r2SCAN with HSE06 band edges predicts that V_As in trigonal SrAs₂O₆ (P3̄1m, trigonal) has a double acceptor level (1-/2-) above E_v of 3.82 eV, a double acceptor level (1-/2-) below E_c of 1.77 eV, a triple acceptor level (2-/3-) above E_v of 3.93 eV, a triple acceptor level (2-/3-) below E_c of 1.66 eV, a transition level (4-/5-) above E_v of 5.43 eV and a transition level (4-/5-) below E_c of 0.17 eV. r2SCAN with HSE06 band edges gives a potassium antisite on the zinc site in K3Zn2F7 (I4/mmm, no. 139) (remark: further charges may be stable) a full width at half maximum of the emission band at 300 K for electron capture at charge 0 of 0.80 eV. DFT-HSE06 predicts that Nd_Zn in trigonal Zn₂TeSe (P3m1, trigonal) (at (0, 0, 0), Wyckoff 1a) (remark: 4f levels left out) has a donor level (1+/0) above E_v of 1.48 eV and a donor level (1+/0) below E_c of 0.02 eV. r2SCAN+U gives the (110) surface of tetragonal ScZrMoO₆ (P4₂nm, tetragonal) (O termination above 2 O, from the bulk band edges) an E_vac − E_CBM of 4.9 eV. r2SCAN with HSE06 band edges gives S vacancy in Cu2BeSnS4 (I-42m) (in the growth that favours it most) a defect formation energy E^f for a mid-gap Fermi level of 1.10 eV. r2SCAN with HSE06 band edges gives Hg_Cd in rhombohedral HgCdO₂ (R3̄m, rhombohedral) a donor level (1+/0) above E_v of 0.34 eV and a donor level (1+/0) below E_c of 1.58 eV. DFT-HSE06 gives the (11-1) surface of Ge5Te4Se (C2/m) (ending in half a plane of Ge over Te, from the bulk band edges) an E_vac − E_CBM of 4.0 eV. r2SCAN+rVV10 gives ThIBr3 (C2/m) an average volume per atom of 38 Å³/atom. DFT-r2SCAN predicts that a disordered solid solution of Sc₂S₁.₁Se₁.₉ (Fddd, orthorhombic) has an enthalpy of mixing of 6.2 meV per atom, an interaction parameter Ω of 0.045 eV per shared site, a density ρ of 3.95 g/cm^3 and a relative volume deviation from Vegard's law of 0.0 %. DFT-r2SCAN predicts that neutral V_Ru in filled skutterudite SrRu₄Sb₁₂ (ruthenium chemical potential at its upper limit) has an unrelaxed formation energy E_f of 1.97 eV and a net magnetic moment change Δμ of 0.0 Bohr magnetons. r2SCAN with HSE06 band edges gives Cu_Ag in orthorhombic AgCu₂PS₄ (Pmn2₁, orthorhombic) (at the chemical potential limit most favorable to the defect) (remark: further charges may be stable) an energy of formation for net charge 0 with the electron chemical potential at the VBM of 0.16 eV. r2SCAN+rVV10 with HSE06 band edges gives Teᵢ in tetragonal Mg₃CdTe₄ (P4̄m2, tetragonal) (at the chemical potential limit most favorable to the defect) an energy of formation for net charge +2 with the electron chemical potential at the VBM of 0.81 eV, an energy of formation for net charge +1 with the electron chemical potential at the VBM of 1.02 eV, an energy of formation for net charge 0 with the electron chemical potential at the VBM of 1.39 eV, an energy of formation for net charge -1 with the electron chemical potential at the VBM of 4.44 eV and an energy of formation for net charge -2 with the electron chemical potential at the VBM of 7.09 eV. DFT-r2SCAN gives the (100) surface of tetragonal Y₂Cu₂In (P4/mbm, tetragonal) (Y termination above Cu) an E_surf of 1.4 J/m2. r2SCAN+rVV10 gives neutral V_Te in rhombohedral Zn₄TeSe₃ (R3m, rhombohedral) (tellurium chemical potential at its upper limit) an E_f of 2.3 eV. r2SCAN+rVV10 with HSE06 band edges gives Cr_As in orthorhombic As₂SO₆ (P2₁2₁2, orthorhombic) (at the chemical potential limit most favorable to the defect) a defect formation energy E^f for a mid-gap Fermi level of 2.24 eV. DFT-HSE06 gives In_Sn-Al_Sn in rutile SnO₂ (P4₂/mnm, tetragonal) (remark: the host may rearrange around Al_Sn–In_Sn(+1)) a donor level (1+/0) above E_v of 0.76 eV and a donor level (1+/0) below E_c of 2.08 eV. r2SCAN with HSE06 band edges gives Seᵢ in chalcopyrite AgAlSe₂ (remark: further charges may be stable) a number of unpaired electrons (q = +1) of 1, a number of unpaired electrons (q = 0) of 0.00 and a number of unpaired electrons (q = -2) of 0.00. r2SCAN+rVV10 predicts that Ag2VSe4 (P-42m) has a M_tot (monolayer) of 0.51 μB per formula unit, a geometric thickness of one layer (without vdW radii) of 2.97 angstrom, a layer strain upon isolation from the bulk of 0.0 %, a bulk interlayer spacing of 5.43 angstrom and a shortest interatomic distance between layers of 3.52 angstrom. DFT-HSE06 predicts that a disordered solid solution of Ti₃.₆₆₇V₁.₃₃₃Te₄ (I4/m, tetragonal) has a calculated electronic band gap of 0.8 eV. DFT-r2SCAN gives the (111) surface of gamma′-Fe₃PtN (half a plane of N termination above Fe₃Pt) an E_surf of 2.0 J/m2. DFT-r2SCAN gives the (111) surface of cubic CePt₄In (F4̄3m, cubic) (Ce termination above Pt) an electron work function of 3.5 eV. DFT-r2SCAN gives the (0001) surface of rhombohedral Ba₂CoRhGa₆ (R3̄m, rhombohedral) (Ba termination above 3 Ga) an electron work function of 1.9 eV. DFT-HSE06 gives a disordered solid solution of WTe₀.₇₃₃Se₁.₂₆₇ (P6₃/mmc, hexagonal) a band gap from the valence band maximum to the conduction band edge at K of 1.77 eV. DFT-r2SCAN predicts that tetragonal Mo₂Ni₉Zn (P4/mmm, tetragonal) has a net spin moment of 0.2 μB per atom. DFT-HSE06 predicts that the (102) surface of triclinic Y₃NbO₇ (P1̄, triclinic) (O termination above O and O, from the bulk band edges) has an IP of 7.5 eV. DFT-r2SCAN predicts that diffusion of Zr-site Al via Zr vacancies in tetragonal ZrO₂ (-5 charge state) (remark: The guest and the vacancy have formal charges of one sign, so they may repel, and be kept together only by the definition; With this defect the whole of the smaller supercell can distort from the tetragonal structure, and fall in r2SCAN by 0.8 eV; The lowest form's or the saddle's largest moves, in the smaller cell and then in HSE06, add up to over 0.8 Å, so HSE06's value is less sure) has a migration energy along [0 0 1] of 2.29 eV, a highest TS energy among impurity hops of 2.13 eV and a migration barrier ΔE_m in all three dimensions (upper limit) of 2.50 eV. DFT-r2SCAN gives the (001) surface of TbGa (Cmcm) (ending in TbGa over TbGa) an average surface stress (f_xx + f_yy)/2 (positive in tension) of 0.9 N/m. DFT-r2SCAN predicts that Zn_Ga-In_Ga in GaAs has an association energy (energy cost of separating the pair) for In_Ga⁰ + Zn_Ga¹⁻ -> (In_Ga–Zn_Ga)¹⁻ of 0.00 eV. DFT-r2SCAN gives the (101) surface of orthorhombic Sc₃FeC₄ (Immm, orthorhombic) (half a plane of Sc termination above Sc and 2 C) a Δz of surface Sc (positive away from the slab center) of -0.15 angstrom. r2SCAN+rVV10 gives WSeS (P-3m1) an E_form of -0.8 eV atom⁻¹. DFT-r2SCAN predicts that the (010) surface of monoclinic BaBi₂B₄O₁₀ (P2₁/c, monoclinic) (O (out of BaBO₂) termination above half a plane of O, O, BaBO (out of BaBO₂) and B) has a calculated forbidden gap width at the crystal surface of 2.39 eV. DFT-r2SCAN gives the (100) surface of monoclinic Y₄Mg₃Ru₂ (P2/m, monoclinic) (half a plane of Mg termination above Y) an electron work function of 2.8 eV.